With RPBE, we obtain for a 2D sheet of Bi₄Te₃Se₃ an electron effective mass of 0.10 m_0.

With PW91, we obtain for Ta4OsFe2Ir (space group R-3m) (-1.2% uniaxial strain along [0001]) a magnetization M of 0.44 μ_B/atom.

Calculations on KNi₂Se₂ (space group I4/mmm, tetragonal) (+2% (001) biaxial strain, out-of-plane dimension fixed) with DFT-PBEsol yield a near-Fermi-level density of states (DOS, window half-width ≈ 0.2 eV) of 1.121 states/eV per atom, an E_strained − E_unstrained of 5.572 meV per atom and a half-trace of the in-plane stress tensor (compression negative) of 2.112 GPa.

Calculations on Al3PBiSb (space group P3m1) with DFT-PBEsol yield a calculated bandgap energy of 0.00 eV.

Calculations on Ge3Si (space group P63mc) (-2.4% biaxial strain in the (0001) plane) with Tersoff (force field) (remark: without LO-TO splitting) yield an ω_max(Γ) of 453 cm⁻¹.

With DFT-r2SCAN, we obtain for BaPCl (space group Cc, monoclinic) ((001)-plane biaxial strain: -3%) a volume per atom of 30.1 Å³ per atom.

With LDA (VWN), we obtain for LaMnCo (space group Imma, orthorhombic) ((001)-plane biaxial strain: -1.5%) a near-Fermi-level density of states (DOS, window half-width ≈ 0.2 eV) of 0.933 states/eV per atom, a spin polarization near EF of -9.95 % and a max. atomic spin moment ms of 2.601 Bohr magnetons.

Calculations on MoCo₂B₄ (space group Immm, orthorhombic) ((010)-plane biaxial strain: -1.5%) with DFT-PBEsol yield a maximum first-shell B–neighbour separation r_max of 2.044 Å and an ε⊥ (normal to the (010) plane) of 1.111 %.

With RPBE, we obtain for a 2D sheet of CrGaS₂Cl₂ (keeping the CrGaS₂Br₂ lattice) an ionization potential of 6.56 eV.

Calculations on GaNbCGe (space group R3m, rhombohedral) with PET-OMAD-S (machine-learned potential) yield a Hill-averaged shear modulus GH of 16.19 GPa, a Hill Young's modulus EH of 46.34 GPa, a C11 of 128.3 GPa, a C12 of 81.18 GPa, a C13 of 104.9 GPa and a C33 of 242.3 GPa.

Calculations on CuSe (space group P4/nmm) (-2.25% uniaxial strain along [100]) with DFT (LDA) yield a calculated bandgap energy of 0.00 eV.

Calculations on MnZn₂O₃ (space group Cm, monoclinic) with rigid-ion Morse (force field) yield an elastic Debye temperature θD of 351.0 K.

Calculations on Ba₂MnFeO₆ (space group P4/mmm, tetragonal) (-2.4% uniaxial deformation along [100], cell otherwise fixed) with DFT-PBEsol yield a near-Fermi-level density of states (DOS, window half-width ≈ 0.2 eV) of 0.350 states/eV per atom, a spin polarization near EF of 53.68 % and a uniaxial tensile stress (negative in compression) of -7.250 GPa.

Calculations on ZrNiSi₂ (space group Pmn2₁, orthorhombic) (ε_[001] = -3%, uniaxial) with DFT-PBE yield a near-Fermi-level density of states (DOS, window half-width ≈ 0.2 eV) of 0.273 states/eV per atom, an E_strained − E_unstrained of 8.707 meV per atom and a uniaxial tensile stress (negative in compression) of -6.758 GPa.

With GW (G₀W₀@PBE), we obtain for AlYO3 (space group P3m1) (at 2 GPa) a calculated bandgap energy of 4.57 eV.

Calculations on In3GaSb4 (space group P3m1) with DFT-PBEsol yield a calculated bandgap energy of 0.00 eV.